Calculated properties

At the SCAN+rVV10 level, Ga3Al3As4Sb2 (P3m1) shows an enthalpy of formation of -0.30 eV/atom.